Relaxed structures from a DFT study of the reaction O-Fe(iPr-amd)* + H2O + H2O → O-Fe(OH)* + HiPr-amd + H2O (co-reactant's ligand exchange; following O-H* + Fe(iPr-amd)2 → O-Fe(iPr-amd)* + HiPr-amd; the grafted Fe is bonded to one O and one OH of the surface; iPr-amd = N,N'-diisopropylacetamidinato) on α-cristobalite SiO2(101) with 4.9 single silanols per nm²

They can include metastable forms and reference structures, such as a clean host or a free molecule. Learned potentials proposed many of the starting structures, and made any amorphous part.

A slab (C8FeH36N2O66Si32), relaxed in r2SCAN+rVV10 with the first 40 atoms held:
145
Lattice="12.8567 0 0 -2.0524 12.6918 0 0 0 27.5" pbc="T T F"
H 7.08 2.814 6
H 3.353 5.987 6
H -0.375 9.16 6
H 8.755 12.333 6
H 1.73 0.184 6.474
H 10.859 3.357 6.474
H 7.132 6.53 6.474
H 3.405 9.703 6.474
O 5.86 1.102 7.332
O 2.133 4.275 7.332
O 11.262 7.448 7.332
O 7.535 10.621 7.332
Si 6.589 2.542 7.355
Si 2.862 5.715 7.355
Si -0.866 8.888 7.355
Si 8.264 12.061 7.355
Si 2.254 0.294 7.843
O 9.266 0.518 7.774
Si 11.383 3.467 7.843
O 5.539 3.691 7.774
Si 7.656 6.64 7.843
O 1.812 6.864 7.774
Si 3.929 9.813 7.843
O 10.942 10.037 7.774
O 0 2.816 7.898
O 9.129 5.989 7.898
O 5.402 9.162 7.898
O 1.675 12.335 7.898
Si 5.232 0.017 8.345
O 2.383 1.84 8.29
Si 1.505 3.19 8.345
O 11.512 5.013 8.29
Si 10.634 6.363 8.345
O 7.785 8.186 8.29
Si 6.907 9.536 8.345
O 4.058 11.358 8.29
O 7.806 2.577 8.414
O 4.078 5.75 8.414
O 0.351 8.923 8.414
O 9.48 12.096 8.414
Si 9.103 1.721 8.84
O 10.409 2.67 8.868
Si 5.381 4.898 8.852
O 6.683 5.852 8.862
Si 1.644 8.064 8.85
O 2.955 9.01 8.864
Si 10.781 11.237 8.854
O -0.778 12.197 8.863
O 5.273 0.635 9.843
O 1.538 3.78 9.848
O 10.661 7.011 9.822
O 6.941 10.165 9.829
O 8.868 1.138 10.328
O 1.386 7.468 10.325
O 5.224 4.356 10.363
O 10.59 10.666 10.355
O 9.285 5.288 11.229
O 1.745 11.623 11.185
Si 4.558 0.346 11.264
O 0.075 2.133 11.302
Si 0.903 3.529 11.308
Si 10.036 6.723 11.273
O 5.514 8.487 11.262
Si 6.298 9.897 11.279
O 3.594 1.584 11.636
O -0.108 4.744 11.636
O 5.276 11.1 11.623
O 8.986 7.893 11.653
Si 9.389 1.318 11.84
Si 1.933 7.662 11.836
Si 5.703 4.556 11.897
O 3.405 6.999 11.933
Si -1.735 10.835 11.878
O 10.84 0.63 12.023
O 7.182 3.946 12.134
O -0.281 10.201 12.081
O 2.094 9.209 12.231
O 9.536 2.867 12.26
O 5.798 6.109 12.344
O -1.687 12.391 12.321
Si 12.371 1.067 12.376
O 2.05 3.509 12.444
Si 8.74 4.27 12.37
O 11.204 6.749 12.386
Si 4.896 7.448 12.351
O 7.481 9.929 12.387
Si 1.271 10.616 12.41
O 5.698 0.311 12.455
O 8.354 0.539 12.819
Si 3.415 2.709 12.803
O 4.665 3.741 12.815
Si -0.339 5.883 12.763
O 0.936 6.869 12.841
Si 8.79 9.049 12.765
O 10.056 10.059 12.84
Si 5.042 12.212 12.767
O 12.451 1.786 13.832
O 8.984 4.946 13.834
O 4.973 8.115 13.833
O 1.538 11.272 13.806
H 8.408 12.205 13.91
H 4.343 8.818 14.027
H 9.905 4.972 14.135
O -0.713 5.178 14.185
O 8.547 8.425 14.245
O 4.729 11.572 14.216
O 3.299 2.031 14.259
H 8.554 7.466 14.335
H 6.792 2.468 14.361
H -0.29 4.333 14.377
H 9.503 11.326 14.481
Fe 2.722 12.603 14.533
H 12.178 1.229 14.571
O 8.835 11.975 14.748
H 4.112 2.048 14.85
H 5.45 11.141 14.784
H 6.808 9.567 15.181
C 6.659 2.39 15.446
H 7.424 10.951 15.44
H 5.387 4.147 15.492
N 5.552 1.445 15.595
H 7.115 4.491 15.641
O 6.602 10.436 15.555
H 8.186 0.867 15.681
H 8.802 2.526 15.67
C 6.323 3.801 15.935
C 7.986 1.887 16.015
H 2.127 9.865 16.048
H 0.038 11.306 16.043
N 2.375 12.479 16.431
C 5.185 0.816 16.738
H 6.222 3.848 17.021
H 7.996 1.897 17.107
C 2.315 10.151 17.085
C 0.231 11.561 17.087
H 3.393 10.139 17.26
C 1.738 11.544 17.33
H -0.181 12.553 17.28
H 1.847 9.415 17.741
H -0.276 10.839 17.73
C 5.578 1.185 18.137
H 6.036 2.168 18.178
H 1.94 11.833 18.37
H 6.285 0.456 18.538
H 4.702 1.183 18.787

A slab (C8FeH36N2O66Si32, net moment 4 μB), relaxed in r2SCAN+rVV10 with the first 40 atoms held:
145
Lattice="12.8567 0 0 -2.0524 12.6918 0 0 0 27.5" pbc="T T F"
H 7.08 2.814 6
H 3.353 5.987 6
H -0.375 9.16 6
H 8.755 12.333 6
H 1.73 0.184 6.474
H 10.859 3.357 6.474
H 7.132 6.53 6.474
H 3.405 9.703 6.474
O 5.86 1.102 7.332
O 2.133 4.275 7.332
O 11.262 7.448 7.332
O 7.535 10.621 7.332
Si 6.589 2.542 7.355
Si 2.862 5.715 7.355
Si -0.866 8.888 7.355
Si 8.264 12.061 7.355
Si 2.254 0.294 7.843
O 9.266 0.518 7.774
Si 11.383 3.467 7.843
O 5.539 3.691 7.774
Si 7.656 6.64 7.843
O 1.812 6.864 7.774
Si 3.929 9.813 7.843
O 10.942 10.037 7.774
O 0 2.816 7.898
O 9.129 5.989 7.898
O 5.402 9.162 7.898
O 1.675 12.335 7.898
Si 5.232 0.017 8.345
O 2.383 1.84 8.29
Si 1.505 3.19 8.345
O 11.512 5.013 8.29
Si 10.634 6.363 8.345
O 7.785 8.186 8.29
Si 6.907 9.536 8.345
O 4.058 11.358 8.29
O 7.806 2.577 8.414
O 4.078 5.75 8.414
O 0.351 8.923 8.414
O 9.48 12.096 8.414
Si 9.101 1.721 8.842
Si 1.645 8.064 8.849
O 10.409 2.668 8.869
Si 5.381 4.896 8.853
O 6.682 5.852 8.861
O 2.955 9.011 8.865
Si 10.782 11.238 8.855
O -0.777 12.197 8.864
O 5.236 0.655 9.83
O 1.549 3.798 9.838
O 10.673 7.005 9.823
O 6.942 10.166 9.83
O 8.858 1.14 10.331
O 1.397 7.471 10.328
O 5.23 4.343 10.36
O 10.606 10.667 10.359
O 9.313 5.268 11.231
Si 4.613 0.383 11.298
O 0.151 2.122 11.3
Si 0.937 3.539 11.305
Si 10.058 6.705 11.276
O 5.548 8.467 11.263
Si 6.322 9.882 11.287
O 1.831 11.637 11.28
O -0.104 4.731 11.634
O 3.615 1.576 11.717
O 9.008 7.874 11.655
O 5.295 11.068 11.664
Si 9.437 1.303 11.825
Si 1.955 7.645 11.835
O 10.9 0.634 11.935
Si 5.725 4.532 11.892
O 3.43 6.986 11.928
Si -1.708 10.831 11.879
O 7.206 3.919 12.116
O -0.244 10.21 12.071
O 2.121 9.189 12.25
O 9.562 2.847 12.269
O 5.833 6.088 12.325
Si 4.927 7.421 12.342
O -1.655 12.38 12.34
O 5.844 0.418 12.371
Si 12.411 1.062 12.358
O 2.089 3.561 12.429
Si 8.759 4.248 12.367
O 11.226 6.74 12.389
O 7.516 9.915 12.382
Si 1.304 10.594 12.436
O 8.472 0.474 12.839
O 4.695 3.735 12.827
Si -0.32 5.868 12.765
O 0.961 6.85 12.839
Si 8.82 9.032 12.764
O 10.09 10.041 12.84
Si 5.09 12.238 12.754
Si 3.42 2.731 12.855
O 12.439 1.783 13.815
O 8.988 4.927 13.833
O 5.004 8.082 13.83
O 1.549 11.188 13.875
H 8.233 12.227 13.935
H 9.904 4.942 14.148
H 4.282 8.669 14.076
O -0.688 5.17 14.191
O 8.565 8.41 14.242
O 4.735 11.62 14.222
O 3.198 2.164 14.333
H 6.458 2.321 14.34
H 8.608 7.453 14.34
H 9.4 11.339 14.342
H -0.254 4.333 14.39
H 12.165 1.229 14.555
H 5.444 11.093 14.747
O 8.735 11.94 14.711
H 3.98 1.874 14.887
Fe 2.791 12.145 14.894
H 6.709 9.481 15.08
H 6.705 4.461 15.332
C 6.408 2.327 15.435
H 7.369 10.842 15.377
H 8.546 2.63 15.506
H 5.01 3.99 15.509
O 6.53 10.347 15.474
H 8.059 0.934 15.654
N 5.383 1.318 15.737
C 6.028 3.759 15.825
C 7.803 1.955 15.94
H 6.103 3.936 16.899
H 2.028 9.714 16.926
N 2.489 12.327 16.906
C 5.157 0.796 16.965
H 7.88 2.034 17.026
H 0.05 11.305 17.254
H 3.551 10.027 17.772
C 2.465 10.104 17.849
C 2.038 11.555 18.045
H 5.978 2.416 18.129
C 0.52 11.667 18.172
H 2.268 0.013 18.319
C 5.55 1.432 18.268
H 2.127 9.482 18.679
H 6.271 0.805 18.796
H 4.671 1.525 18.909
H 0.151 11.073 19.01
H 2.498 11.929 18.968

A slab (C8FeH36N2O66Si32, net moment 4 μB), relaxed in r2SCAN+rVV10 with the first 40 atoms held:
145
Lattice="12.8567 0 0 -2.0524 12.6918 0 0 0 27.5" pbc="T T F"
H 7.08 2.814 6
H 3.353 5.987 6
H -0.375 9.16 6
H 8.755 12.333 6
H 1.73 0.184 6.474
H 10.859 3.357 6.474
H 7.132 6.53 6.474
H 3.405 9.703 6.474
O 5.86 1.102 7.332
O 2.133 4.275 7.332
O 11.262 7.448 7.332
O 7.535 10.621 7.332
Si 6.589 2.542 7.355
Si 2.862 5.715 7.355
Si -0.866 8.888 7.355
Si 8.264 12.061 7.355
Si 2.254 0.294 7.843
O 9.266 0.518 7.774
Si 11.383 3.467 7.843
O 5.539 3.691 7.774
Si 7.656 6.64 7.843
O 1.812 6.864 7.774
Si 3.929 9.813 7.843
O 10.942 10.037 7.774
O 0 2.816 7.898
O 9.129 5.989 7.898
O 5.402 9.162 7.898
O 1.675 12.335 7.898
Si 5.232 0.017 8.345
O 2.383 1.84 8.29
Si 1.505 3.19 8.345
O 11.512 5.013 8.29
Si 10.634 6.363 8.345
O 7.785 8.186 8.29
Si 6.907 9.536 8.345
O 4.058 11.358 8.29
O 7.806 2.577 8.414
O 4.078 5.75 8.414
O 0.351 8.923 8.414
O 9.48 12.096 8.414
Si 9.106 1.72 8.851
O 10.407 2.677 8.864
Si 5.376 4.888 8.853
O 6.677 5.848 8.866
Si 1.651 8.068 8.858
O 2.958 9.015 8.863
Si 10.778 11.238 8.852
O -0.777 12.193 8.864
O 5.282 0.681 9.807
O 1.525 3.828 9.827
O 10.658 6.999 9.827
O 6.9 10.164 9.836
O 5.18 4.292 10.343
O 10.555 10.662 10.343
O 8.93 1.149 10.353
O 1.465 7.527 10.372
O 1.77 11.654 11.122
Si 4.572 0.391 11.222
O 0.051 2.178 11.245
O 9.162 5.356 11.23
Si 0.859 3.583 11.271
Si 9.972 6.759 11.261
O 5.477 8.518 11.309
Si 6.254 9.942 11.294
O 3.533 1.59 11.532
O -0.141 4.807 11.61
O 8.964 7.977 11.59
O 5.245 11.147 11.659
Si 9.4 1.377 11.886
Si 5.634 4.479 11.886
Si 1.907 7.755 11.918
Si 11.073 10.866 11.866
O -0.311 10.258 12.049
O 7.12 3.905 12.142
O 10.86 0.76 12.165
O 3.372 7.123 12.188
O -1.677 12.434 12.242
O 9.516 2.946 12.251
O 5.726 6.05 12.253
O 2.035 9.306 12.331
O 5.728 0.449 12.356
Si 12.415 1.124 12.382
O 2.016 3.573 12.402
Si 8.661 4.309 12.369
O 11.119 6.759 12.403
Si 4.931 7.441 12.392
O 7.433 9.97 12.404
Si 1.221 10.721 12.355
Si 3.322 2.666 12.724
Si 8.754 9.097 12.741
O 8.335 0.61 12.832
O 4.596 3.667 12.827
Si -0.395 5.925 12.754
O 0.848 6.953 12.849
O 10.033 10.079 12.835
Si 5.001 12.322 12.75
O 1.445 11.542 13.696
O -0.189 1.793 13.848
O 8.883 4.999 13.832
O 5.19 8.044 13.897
H 3.246 0.924 14.115
O 2.99 1.864 14.101
H 0.721 1.723 14.173
H 9.787 4.953 14.173
O -0.721 5.193 14.175
H 6.119 8.098 14.169
O 8.397 8.363 14.157
O 4.66 11.701 14.223
H -0.368 4.305 14.299
H 8.76 7.481 14.297
H 5.321 11.187 14.695
H -0.276 9.17 14.769
H -0.893 11.66 14.837
H 4.13 8.932 15.022
Fe 2.444 11.074 15.243
H 11.077 8.8 15.625
H 6.177 1.211 15.744
O 3.719 9.521 15.683
H 10.453 11.217 15.655
C -0.729 9.065 15.759
C -1.356 11.485 15.811
H 4.721 2.135 16.126
H -0.231 8.239 16.271
H 3.307 8.976 16.408
H -1.324 12.421 16.373
C -0.6 10.37 16.535
C 5.604 1.663 16.558
N 0.82 10.694 16.665
N 2.385 12.253 16.902
H 6.221 2.433 17.025
C 1.23 11.786 17.338
H 1.644 9.331 17.356
H 5.005 12.177 17.438
H -1.058 10.219 17.526
C 5.212 0.592 17.57
H 1.794 7.783 17.552
O 2.279 8.607 17.646
C 4.395 12.652 18.21
H 2.327 0.761 18.307
H 4.615 1.064 18.36
C 0.473 12.395 18.486
H 7.056 0.712 18.717
H -0.471 11.884 18.655
H 4.112 11.885 18.933
H 1.068 12.326 19.399

A slab (C8FeH36N2O66Si32, net moment 4 μB), relaxed in r2SCAN+rVV10 with the first 40 atoms held:
145
Lattice="12.8567 0 0 -2.0524 12.6918 0 0 0 27.5" pbc="T T F"
H 7.08 2.814 6
H 3.353 5.987 6
H -0.375 9.16 6
H 8.755 12.333 6
H 1.73 0.184 6.474
H 10.859 3.357 6.474
H 7.132 6.53 6.474
H 3.405 9.703 6.474
O 5.86 1.102 7.332
O 2.133 4.275 7.332
O 11.262 7.448 7.332
O 7.535 10.621 7.332
Si 6.589 2.542 7.355
Si 2.862 5.715 7.355
Si -0.866 8.888 7.355
Si 8.264 12.061 7.355
Si 2.254 0.294 7.843
O 9.266 0.518 7.774
Si 11.383 3.467 7.843
O 5.539 3.691 7.774
Si 7.656 6.64 7.843
O 1.812 6.864 7.774
Si 3.929 9.813 7.843
O 10.942 10.037 7.774
O 0 2.816 7.898
O 9.129 5.989 7.898
O 5.402 9.162 7.898
O 1.675 12.335 7.898
Si 5.232 0.017 8.345
O 2.383 1.84 8.29
Si 1.505 3.19 8.345
O 11.512 5.013 8.29
Si 10.634 6.363 8.345
O 7.785 8.186 8.29
Si 6.907 9.536 8.345
O 4.058 11.358 8.29
O 7.806 2.577 8.414
O 4.078 5.75 8.414
O 0.351 8.923 8.414
O 9.48 12.096 8.414
Si 9.106 1.72 8.851
O 10.407 2.676 8.864
Si 5.376 4.888 8.853
O 6.678 5.848 8.866
Si 1.651 8.068 8.859
O 2.959 9.015 8.863
Si 10.778 11.238 8.851
O -0.777 12.193 8.864
O 5.282 0.677 9.809
O 1.527 3.826 9.827
O 10.656 6.998 9.827
O 6.902 10.165 9.834
O 5.177 4.293 10.343
O 10.556 10.663 10.343
O 8.925 1.149 10.353
O 1.465 7.533 10.375
O 1.759 11.656 11.126
Si 4.57 0.389 11.223
O 0.047 2.178 11.241
O 9.163 5.351 11.229
Si 0.859 3.581 11.27
Si 9.97 6.755 11.261
O 5.473 8.517 11.299
Si 6.25 9.941 11.289
O 3.536 1.593 11.528
O -0.138 4.807 11.607
O 8.961 7.971 11.592
O 5.241 11.147 11.65
Si 9.393 1.374 11.887
Si 5.63 4.481 11.886
Si 1.905 7.763 11.921
Si 11.069 10.868 11.867
O 7.116 3.906 12.14
O -0.317 10.259 12.059
O 10.855 0.759 12.163
O 3.37 7.131 12.194
O -1.684 12.436 12.242
O 9.509 2.942 12.256
O 5.722 6.053 12.251
O 2.029 9.313 12.338
O 5.723 0.44 12.361
Si 12.409 1.126 12.379
O 2.013 3.566 12.405
Si 8.657 4.307 12.369
O 11.117 6.754 12.403
Si 4.931 7.445 12.39
O 7.427 9.966 12.402
Si 1.212 10.728 12.365
Si 3.323 2.663 12.726
Si 8.748 9.094 12.74
O 8.331 0.604 12.833
O 4.592 3.671 12.827
Si -0.394 5.924 12.752
O 10.026 10.078 12.831
Si 4.997 12.313 12.751
O 0.845 6.958 12.85
O 1.438 11.555 13.702
O -0.199 1.802 13.843
O 8.879 5.001 13.83
O 5.199 8.055 13.89
H 3.251 0.913 14.106
O 3.001 1.856 14.1
H 0.708 1.731 14.175
H 9.779 4.948 14.177
O -0.711 5.192 14.175
H 6.128 8.1 14.164
O 8.394 8.368 14.159
O 4.667 11.677 14.219
H -0.371 4.297 14.29
H 8.761 7.489 14.307
H 5.359 11.217 14.702
H -0.916 11.954 14.901
H 4.124 8.934 14.996
Fe 2.409 11.032 15.253
H 10.415 11.15 15.296
H -0.598 9.574 15.401
O 3.656 9.46 15.672
C -1.481 11.474 15.702
H 6.326 0.954 15.998
H 4.878 1.963 16.066
C -0.693 10.279 16.238
H 3.148 8.84 16.269
H -1.681 12.215 16.478
N 0.698 10.617 16.568
C 5.646 1.481 16.672
H 1.437 7.591 16.893
H 10.466 9.136 16.929
N 2.245 12.171 16.92
H 1.417 9.146 17.086
H 6.211 2.252 17.2
O 1.953 8.312 17.265
C -1.457 9.531 17.335
C 1.055 11.709 17.266
C 5.024 0.499 17.657
H -0.87 8.694 17.719
H 4.728 11.962 17.899
H 2.13 0.726 18.139
H 11.144 10.171 18.181
H 4.339 1.055 18.309
C 0.232 12.357 18.347
H -0.732 11.876 18.462
C 4.038 12.53 18.528
H 6.662 0.584 19.084
H 3.588 11.835 19.239
H 0.763 12.286 19.299

A slab (C8FeH36N2O66Si32, net moment 4 μB), relaxed in r2SCAN+rVV10 with the first 40 atoms held:
145
Lattice="12.8567 0 0 -2.0524 12.6918 0 0 0 27.5" pbc="T T F"
H 7.08 2.814 6
H 3.353 5.987 6
H -0.375 9.16 6
H 8.755 12.333 6
H 1.73 0.184 6.474
H 10.859 3.357 6.474
H 7.132 6.53 6.474
H 3.405 9.703 6.474
O 5.86 1.102 7.332
O 2.133 4.275 7.332
O 11.262 7.448 7.332
O 7.535 10.621 7.332
Si 6.589 2.542 7.355
Si 2.862 5.715 7.355
Si -0.866 8.888 7.355
Si 8.264 12.061 7.355
Si 2.254 0.294 7.843
O 9.266 0.518 7.774
Si 11.383 3.467 7.843
O 5.539 3.691 7.774
Si 7.656 6.64 7.843
O 1.812 6.864 7.774
Si 3.929 9.813 7.843
O 10.942 10.037 7.774
O 0 2.816 7.898
O 9.129 5.989 7.898
O 5.402 9.162 7.898
O 1.675 12.335 7.898
Si 5.232 0.017 8.345
O 2.383 1.84 8.29
Si 1.505 3.19 8.345
O 11.512 5.013 8.29
Si 10.634 6.363 8.345
O 7.785 8.186 8.29
Si 6.907 9.536 8.345
O 4.058 11.358 8.29
O 7.806 2.577 8.414
O 4.078 5.75 8.414
O 0.351 8.923 8.414
O 9.48 12.096 8.414
Si 5.379 4.893 8.85
Si 1.645 8.065 8.849
Si 9.108 1.72 8.853
O 10.406 2.679 8.863
O 6.678 5.853 8.865
O 2.958 9.01 8.866
Si 10.78 11.237 8.85
O -0.776 12.194 8.864
O 5.245 0.662 9.825
O 1.546 3.833 9.821
O 10.653 7.007 9.825
O 6.915 10.142 9.841
O 5.209 4.321 10.35
O 1.401 7.486 10.335
O 10.574 10.652 10.339
O 8.952 1.15 10.36
O 0.112 2.136 11.216
O 9.209 5.339 11.238
O 1.839 11.63 11.246
Si 4.602 0.387 11.283
Si 0.891 3.555 11.263
Si 10.01 6.745 11.275
Si 6.3 9.945 11.314
O 5.487 8.546 11.382
O -0.145 4.75 11.6
O 3.573 1.574 11.656
O 8.992 7.94 11.658
O 5.309 11.168 11.652
Si -1.713 10.843 11.846
Si 9.458 1.367 11.885
Si 5.679 4.501 11.886
Si 1.928 7.663 11.852
O 3.4 6.998 11.974
O -0.253 10.199 11.998
O 10.922 0.747 12.144
O 7.158 3.903 12.139
O -1.604 12.407 12.229
O 9.564 2.935 12.26
O 5.787 6.066 12.303
O 2.092 9.201 12.292
O 5.802 0.458 12.377
Si 12.483 1.092 12.364
O 2.036 3.566 12.397
Si 8.703 4.293 12.373
O 11.177 6.742 12.394
Si 4.903 7.412 12.369
O 7.504 9.983 12.394
Si 1.271 10.618 12.406
Si -0.362 5.871 12.746
Si 3.356 2.709 12.803
O 4.634 3.715 12.822
O 0.915 6.861 12.836
Si 8.818 9.113 12.756
O 10.105 10.077 12.831
Si 5.072 12.32 12.764
O 8.406 0.608 12.852
O -0.119 1.764 13.829
O 8.911 4.977 13.844
O 1.441 11.254 13.835
O 4.988 8.026 13.892
H 0.789 1.699 14.164
H 9.822 4.963 14.17
O -0.71 5.149 14.167
O 8.513 8.473 14.232
O 4.763 11.655 14.221
O 3.045 2.096 14.253
H -0.337 4.272 14.31
H 8.682 7.531 14.344
H 6.227 2.189 14.357
H 5.196 7.396 14.587
H 5.437 11.059 14.648
H 3.789 1.68 14.806
H 3.816 9.218 14.898
H 2.3 9.314 15.05
H 7.048 9.471 15.007
Fe 2.738 11.79 15.109
H 6.413 4.323 15.303
C 6.134 2.192 15.448
O 3.124 9.6 15.465
O 6.468 10.083 15.494
H 8.261 2.534 15.639
H 4.725 3.851 15.552
H 7.803 0.827 15.687
N 5.111 1.17 15.714
C 5.755 3.629 15.833
C 7.512 1.828 16.005
H 7.057 10.565 16.082
H 5.875 3.817 16.901
C 4.701 0.827 16.956
H 0.71 10.04 16.987
H -0.387 11.423 16.985
N 2.109 12.319 16.981
H 7.531 1.862 17.097
C 0.302 10.846 17.603
H 4.164 2.585 18.043
C 1.434 11.726 18.12
C 4.81 1.714 18.165
H 5.826 2.083 18.288
H 2.876 10.143 18.329
H -0.253 10.397 18.43
H 0.991 12.51 18.749
C 2.419 10.912 18.956
H 4.523 1.191 19.074
H 3.215 11.545 19.353
H 1.914 10.425 19.794

A slab (C8FeH32N2O64Si32, net moment 4 μB), relaxed in r2SCAN+rVV10 with the first 40 atoms held:
139
Lattice="12.8567 0 0 -2.0524 12.6918 0 0 0 27.5" pbc="T T F"
H 7.08 2.814 6
H 3.353 5.987 6
H -0.375 9.16 6
H 8.755 12.333 6
H 1.73 0.184 6.474
H 10.859 3.357 6.474
H 7.132 6.53 6.474
H 3.405 9.703 6.474
O 5.86 1.102 7.332
O 2.133 4.275 7.332
O 11.262 7.448 7.332
O 7.535 10.621 7.332
Si 6.589 2.542 7.355
Si 2.862 5.715 7.355
Si -0.866 8.888 7.355
Si 8.264 12.061 7.355
Si 2.254 0.294 7.843
O 9.266 0.518 7.774
Si 11.383 3.467 7.843
O 5.539 3.691 7.774
Si 7.656 6.64 7.843
O 1.812 6.864 7.774
Si 3.929 9.813 7.843
O 10.942 10.037 7.774
O 0 2.816 7.898
O 9.129 5.989 7.898
O 5.402 9.162 7.898
O 1.675 12.335 7.898
Si 5.232 0.017 8.345
O 2.383 1.84 8.29
Si 1.505 3.19 8.345
O 11.512 5.013 8.29
Si 10.634 6.363 8.345
O 7.785 8.186 8.29
Si 6.907 9.536 8.345
O 4.058 11.358 8.29
O 7.806 2.577 8.414
O 4.078 5.75 8.414
O 0.351 8.923 8.414
O 9.48 12.096 8.414
Si 5.381 4.896 8.849
Si 9.107 1.719 8.853
O 10.407 2.676 8.865
O 6.681 5.852 8.862
Si 1.649 8.062 8.852
O 2.952 9.019 8.862
Si 10.779 11.236 8.854
O -0.777 12.194 8.863
O 5.221 0.657 9.831
O 1.521 3.822 9.828
O 10.654 7.007 9.823
O 6.927 10.192 9.819
O 1.461 7.446 10.332
O 10.573 10.656 10.346
O 8.927 1.144 10.356
O 5.216 4.337 10.354
O 9.195 5.352 11.244
O 5.447 8.539 11.214
Si 4.535 0.44 11.279
O 0.051 2.172 11.256
Si 0.841 3.587 11.267
Si 9.981 6.771 11.262
Si 6.251 9.942 11.254
O 1.695 11.727 11.279
O 3.569 1.681 11.641
O -0.178 4.803 11.584
O 8.958 7.976 11.592
O 5.23 11.148 11.602
Si 9.399 1.361 11.89
Si 5.673 4.579 11.888
Si 1.929 7.702 11.863
Si 11.074 10.853 11.878
O 3.402 7.087 12.131
O -0.327 10.219 12.099
O 10.861 0.75 12.171
O 7.133 3.955 12.182
O 2.055 9.269 12.17
O -1.671 12.423 12.244
O 9.5 2.927 12.263
O 5.804 6.147 12.256
O 5.73 0.459 12.39
Si 12.42 1.111 12.388
O 1.982 3.616 12.409
Si 8.689 4.315 12.386
O 11.135 6.789 12.395
Si 4.936 7.504 12.36
O 7.403 9.957 12.388
Si 1.215 10.639 12.414
Si -0.393 5.928 12.732
Si 8.732 9.1 12.739
Si 5.003 12.293 12.713
O 8.328 0.582 12.832
Si 3.337 2.812 12.789
O 4.597 3.83 12.824
O 0.878 6.92 12.822
O 10.001 10.091 12.83
O 5.156 8.224 13.813
O -0.19 1.77 13.86
O 8.95 4.986 13.852
O 1.478 11.201 13.865
H 9.873 4.976 14.147
H 0.71 1.703 14.204
O -0.746 5.202 14.151
H 6.062 8.188 14.15
O 8.372 8.376 14.156
H 4.838 10.626 14.223
O 4.658 11.575 14.164
O 3.069 2.188 14.25
H 6.491 2.309 14.296
H -0.321 4.356 14.331
H 8.765 7.514 14.324
H 3.861 1.88 14.771
Fe 2.623 12.128 14.981
H 6.766 4.433 15.249
C 6.396 2.318 15.387
H 5.059 4.035 15.478
H 7.98 0.855 15.642
H 8.536 2.534 15.598
N 5.323 1.351 15.652
C 6.076 3.766 15.77
C 7.743 1.872 15.955
H 0.585 10.439 16.743
H 1.464 0.02 16.821
H 6.193 3.949 16.839
C 4.819 1.064 16.862
N 2.102 12.607 16.861
H 7.749 1.905 17.047
C 0.998 10.654 17.733
C 1.914 0.204 17.8
H 1.949 10.126 17.827
H 2.053 1.281 17.911
H 4.36 2.85 17.932
C 1.194 12.154 17.898
C 4.943 1.938 18.074
H 5.977 2.238 18.231
H 0.31 10.266 18.485
H -0.833 12.557 18.571
H 1.629 12.336 18.891
H 4.584 1.433 18.968
